Calculated properties

Compound; Space group; System; Functional; Remark; Result
H-covered In0.5Ga0.5P(001)-2×2; -; reaction InCH3(g) + H* → InH(CH3)* (insertion in a surface bond) at a surface P atom, one H on each dimer, 1.28 nm² cell; ωB97M-V//r2SCAN+rVV10; "not checked against measurements; one random arrangement of the alloy"; "adsorption energy before reaction (negative if bound) -0.72 eV; reaction energy (from the separated reactants to the product) -1.18 eV"
one Kr atom on free-standing graphene with a six-atom hole (one ring); -; -; HSE06-D3(BJ) on r2SCAN+rVV10 geometries; r2SCAN+rVV10 missed its lab check on the few such cases measured; adsorption energy (in its physisorption well, negative if bound) -0.167 eV
interstitial H near the interface of amorphous HfO2 on amorphous InGa3Zn2O8; -; 0.6 Å into the amorphous InGa3Zn2O8 from interface 2, bonded to 1 O at charge +1, bonded to 1 Ga + 1 Hf at charge -1; TASK; "one site in one model; the same calculation in HSE06 missed its lab check"; effective correlation energy U (charge 0) -4.68 eV
SrPd5; P6/mmm; averaged over orientations, single crystal with fully diffuse surfaces; r2SCAN+SOC + a Boltzmann size-effect model; "not checked against measurements; its bulk resistivity comes from a calculation that missed its lab check"; "thin-film resistivity at 295 K (5 nm thick) 34.1 μΩ cm; thin-film resistivity at 295 K (10 nm thick) 27.9 μΩ cm; thin-film resistivity at 295 K (20 nm thick) 24.7 μΩ cm; thin-film resistivity at 295 K (50 nm thick) 22.9 μΩ cm"
glassy InGaZnO4; -; "O atom (bonded to 1 In, 1 Ga and 1 Zn; 3.60 Å from the defect) at an O vacancy (charge +2; the missing O was bonded to 1 In, 1 Ga and 1 Zn; nearest metals Ga at 2.1 Å, Zn at 2.1 Å, In at 2.5 Å, Ga at 3.0 Å and Zn at 3.4 Å)"; r²SCAN; "not checked against measurements; a learned potential made the glass; without the cell's charged background, about 0.2 eV higher per unit of positive charge; with the core hole its sign may differ"; "initial-state O 1s binding-energy shift (relative to its element's mean in the defect-free film) -0.23 eV; initial-state O 1s binding-energy shift (relative to the same atom without the defect) 0.04 eV"
one titanium atom on an unsupported, defect-free monolayer of 1T-TiS2; -; -; r2SCAN+rVV10; not checked against measurements; barrier to pass through the sheet from where it lands 1.90 eV
Y,Sc-codoped polar orthorhombic (Pca2_1) HfO2 with Y on 6.25% and Sc on 6.25% of the cation sites and compensating vacancies on 3.12% of the O sites; -; stress-free, one quasi-random Hf28Y2Sc2O62 cell, uniform polarization reversal through the tetragonal structure; r²SCAN; "the same calculation in r2SCAN+rVV10 missed its lab check; real films switch at far lower fields"; "intrinsic coercive field from the path's steepest slope (forward) 10.1 MV/cm; intrinsic coercive field from the path's steepest slope (backward) 8.5 MV/cm"
interstitial molecular O2 in amorphous indium gallium oxide (In:Ga = 1:2); -; charge -1, as a superoxide ion, with O bonded to In at 2.35 Å, and O bonded to Ga at 2.05 Å, Ga at 2.10 Å; r²SCAN; a learned potential made the glass; "O-O bond length 1.318 Å; highest harmonic wavenumber of the defect's atoms, with the host held 1176 cm-1; mean Bader charge of that O -0.40 e"